Computed values

Within r2SCAN ΔSCF on r2SCAN+rVV10 geometries, a Si atom (in Cl5Si2; bonded to 2 Cl and Si, and to O of the surface) of the adsorbed product of the step O-H* + Si2Cl6 → O-Si(SiCl3)Cl2* + HCl (SiCl3 = trichlorosilyl) on hydroxylated hexagonal La2O3(0001), with 10.0 OH per nm² (coverage 0.83 per nm²) (remark: not checked against measurements; one of several forms of this termination; the surface is metastable, as it has a lower form; the product may have lower forms) is found to have an initial-state Si 2p3/2 CLS vs. Si with 3 Cl and one Si as nearest neighbors in Si2Cl6 vapor of -2.79 eV.